Calculated properties

Compound & Case & Method & Lowest Wiberg bond order from Y to hydroxide & Highest Wiberg bond order from Y to hydroxide & Lowest Wiberg bond order from Y to water & Highest Wiberg bond order from Y to water \\
\hline
Y(OH)$_2$(H$_2$O)$_5$⁺ (aq) & capped octahedral, singlet & ωB97M-V/SMD//B3LYP-D4 with no outer waters & 0.66 & 0.68 & 0.26 & 0.29 \\